Within r²SCAN, the Σ13 (431)[-111] symmetric tilt grain boundary in rock-salt TiN (remark: not checked against measurements) is found to have a grain boundary energy of 2.48 J/m^2 and an excess volume per unit interface area of 0.54 Å.
the (221)[1-10] STGB in β-Sn was studied in PBEsol (remark: the same calculation in r2SCAN missed its lab check; the boundary is a wide layer), where its grain boundary energy equals 0.346 J/m^2.
the 111° asymmetrical (1 0 1)/(-5 -3 1) grain boundary of NiSi (MnP structure) was studied in RPBE (remark: not checked against measurements), where its grain boundary energy equals 0.98 J/m^2.
the asymmetric 52.2° grain boundary (3 -4 0)/(2 -11 10) (Σ75) in fcc Cu was studied in PBEsol (remark: not checked against measurements; may depend on the cell's size), where its grain boundary energy equals 0.97 J/m^2.